DFT results

formula  system  functional  remark  result
Pca2_1 HfO2 (111) slab in vacuum (5 cation layers)  polar along c, each face carrying 2 × 2 F in place of 2 O per 45 Å²  one-shot HSE06 on r2SCAN+rVV10 orbitals and geometries  this method missed its lab check; it may have no barrier to the lower form; only metastable; the k-mesh can miss a band edge  IP (bulk VBM, P⁺ surface) 8.99 eV; IP (bulk VBM, P⁻ surface) 10.64 eV
vacuum-separated ZrO2 (101) slab containing 5 cation planes and constructed from the tetragonal structure (space group P42/nmc)  Miller indices referred to a 3.6 × 3.6 × 5.2 Å cell, 6 H2O adsorbed per 45 Å² surface cell on each side  r2SCAN+rVV10  not checked against measurements; some molecules are loosely bound and turn easily; sensitive to the arrangement of H; the k-mesh can miss a band edge  ionisation energy I (mean of top and bottom faces) 5.84 eV; Eea averaged over the two sides 1.08 eV; calculated band-gap energy (counting any surface states) 4.8 eV